Simulation summary

TiAgF6 (P-1), +1.5% biaxial strain in the (001) plane / r²SCAN / calculated E$_g$ 0.67 eV
Zr2Ir (I4/mcm) / OFR2 / calculated E$_g$ 0.00 eV; vs observed: band gap = 0 eV (a metal, no gap)